CsKCo2O5 [R-3m] was studied in r2SCAN meta-GGA, where its atomic volume equals 17.1 Å³/atom.

Within GGA-PBEsol, Th3NbInSn4 [Cmcm] is found to have an enthalpy of formation of -0.48 eV atom⁻¹.

Within GGA-PBE, LiGd2RuO6 [P2_1/c] is found to have a computed smallest direct band-gap energy E_g,dir of 1.54 eV.

Within HSE06 hybrid DFT, lutetium pyrogermanate [C2/m] is found to have a computed electronic band gap of 5.74 eV.